1. α-cristobalite SiO2(101) with 4.9 single silanols per nm², C atom (in C13H17O4Zr; bonded to H, O and 2 C; one of 2 alike) of the adsorbed product of the step O-Zr(MeCp)2(OMe)* + O3 → O-Zr(MeCp)(OMe)(MeCpO3)* (earlier: Zr(MeCp)2Me(OMe) binds at O-H and loses Me as CH4), coverage 0.61 per nm²: r2SCAN ΔSCF on r2SCAN+rVV10 geometries (remark: its lab check passed, but had no case like this; the product may have lower forms) C 1s binding energy (referenced to the vacuum level of the adsorbate-free surface, calibrated to one measured line) 292.17 eV